gallium zinc oxide (amorphous, 5 Ga per 1 Zn), Ga atom (bonded to 4 O at 1.80 to 1.88 Å), no defects, quench #8 by r2SCAN (remark: such values missed their lab check; a learned potential made the glass) => NQCC C_Q for Ga-71 21.0 MHz, EFG asymmetry parameter η 0.51
amorphous In-Ga oxide (In:Ga = 1:5), Ga atom (bonded to 4 O at 1.80 to 1.88 Å), defect-free, quenched sample 6 by r2SCAN (remark: such values missed their lab check; a learned potential made the glass) => NQCC C_Q for Ga-71 -15.6 MHz, EFG asymmetry parameter η 0.71
amorphous form of Ga₂O₃, Ga atom (bonded to 4 O at 1.79 to 1.89 Å) (the lower in coupling of 2 such), no defects, quench #6 by r2SCAN (remark: such values missed their lab check; a learned potential made the glass) => NQCC C_Q for Ga-71 -18.7 MHz, EFG asymmetry parameter η 0.89